Simulation summary

Within PBEsol, intermetallic NiRh5 [P-6m2] is found to have a transverse speed of sound in a polycrystal of 3.020 km/s and an elastic Debye temperature of 427.1 K. Within MACE-MPA-0+D3(BJ) (machine-learned potential), MgCdZn2Se2S2 [C2] is found to have a transverse speed of sound in a polycrystal of 2.191 km/s and an elastic Debye temperature of 257.0 K. Within PET-OMAD-S (machine-learned potential), Ti4Pt4SnSi3 [P-43m] is found to have a transverse speed of sound in a polycrystal of 2.664 km/s and an elastic Debye temperature of 343.4 K. Within r2SCAN, SrCdCu4O6 (strontium cadmium copper oxide) [Pmm2] is found to have a transverse speed of sound in a polycrystal of 2.380 km/s and an elastic Debye temperature of 341.8 K. Within PBEsol, Cl2 I4 Rb2 Ti1 [C2/m] is found to have a transverse speed of sound in a polycrystal of 1.159 km/s and an elastic Debye temperature of 118.0 K. Within PBEsol, InGaAl2Sb4 (indium gallium aluminum antimonide) [I-4] is found to have a transverse speed of sound in a polycrystal of 2.336 km/s and an elastic Debye temperature of 248.4 K. Within PBEsol, Li3 S1 Se3 Ta1 [Cm] is found to have a transverse speed of sound in a polycrystal of 1.448 km/s and an elastic Debye temperature of 168.9 K. Within PET-OMat-S (machine-learned potential), intermetallic BaPtAu4 [Cmmm] is found to have a transverse speed of sound in a polycrystal of 1.497 km/s and an elastic Debye temperature of 178.4 K. Within PBEsol, AuAlSe2 [C2/c] is found to have a transverse speed of sound in a polycrystal of 1.913 km/s and an elastic Debye temperature of 228.4 K. SrCaMo2O8 (strontium calcium molybdenum oxide) [I-4] was studied in PBEsol, where its transverse speed of sound in a polycrystal equals 2.749 km/s and its elastic Debye temperature equals 383.4 K. intermetallic Co4CuAgAl4 [Pm] was studied in PET-OMat-S (machine-learned potential), where its transverse speed of sound in a polycrystal equals 2.818 km/s and its elastic Debye temperature equals 399.4 K. Cs2K2Cd4As3P [Cm] was studied in PET-MAD-S 1.6 (machine-learned potential), where its transverse speed of sound in a polycrystal equals 2.077 km/s and its elastic Debye temperature equals 216.1 K. Cl1 Hg1 I3 Pb2 [Cm] was studied in PBEsol, where its transverse speed of sound in a polycrystal equals 0.680 km/s and its elastic Debye temperature equals 63.46 K. Nb4Ta3TiSi4 (niobium tantalum titanium silicide) [C2/m] was studied in PBEsol, where its transverse speed of sound in a polycrystal equals 2.763 km/s and its elastic Debye temperature equals 365.3 K. intermetallic Ta3Cd [Cmmm] was studied in r2SCAN, where its transverse speed of sound in a polycrystal equals 1.854 km/s and its elastic Debye temperature equals 234.8 K. intermetallic Mn2CoPt9 [P-3m1] was studied in PBEsol (remark: not the ground state), where its transverse speed of sound in a polycrystal equals 2.375 km/s and its elastic Debye temperature equals 325.5 K.